HSE06 gives V$_{2}$Ti (110) (I4/mmm, tetragonal) (8.6 Å film) an E$_{vac}$ − E$_{F}$ of 4.74 eV.

PBEsol+SOC gives Ni$_{2}$W (10-10) (P6/mmm, hexagonal) (14.0 Å film) an E$_{vac}$ − E$_{F}$ of 4.90 eV.

HISS predicts that In$_{3}$CuPt$_{2}$La$_{3}$ (10-10) (P-62m, hexagonal) (6.7 Å film) has an E$_{vac}$ − E$_{F}$ of 2.64 eV.

r2SCAN gives In$_{4}$Ca$_{9}$ (101) (I4/m, tetragonal) (14.7 Å film) an E$_{vac}$ − E$_{F}$ of 2.63 eV.

PBEsol gives a (10-10)-oriented film of Zn$_{2}$Ni$_{2}$Ge (about 14 Å thick (on the ordered crystal's own axes), with Pt for the outermost Ni) an E$_{vac}$ − E$_{F}$ of 4.80 eV.

HSE06 gives the (010) surface of Nb2WMo3 (Cmmm) (6.7 Å film) an E$_{vac}$ − E$_{F}$ of 4.74 eV.

HSEsol predicts that SnZnCa (001) (Pnma, orthorhombic) (15.9 Å film) has an E$_{vac}$ − E$_{F}$ of 2.46 eV.

r2SCAN gives the (100) surface of Hf4RuRh3 (I4/mmm) (6.8 Å film) an E$_{vac}$ − E$_{F}$ of 4.21 eV.